r2SCAN with HSE06 band edges predicts that an O_i center in monoclinic Al7BN8 (Cm) (an ordered alloy, in the growth that favours it most, with chemical potentials relative to the elements of -4.03 eV for O) (remark: a lower state may be missing; the host itself is unstable; the chemical potentials are unsure; not checked against measurements) has a defect formation energy ΔH_D,q (q = -2, E_F = E_V) of 8.59 eV.

r2SCAN+rVV10 with HSE06 band edges + a hydrogenic model with r2SCAN's band mass gives an Al_i center in greenockite (cadmium sulphide) (in the growth that favours it most, with chemical potentials relative to the elements of -0.9 eV for Al) (remark: a lower state may be missing; not checked against measurements) a defect formation energy ΔH_D,q (q = 0, E_F = E_V) of 2.97 eV.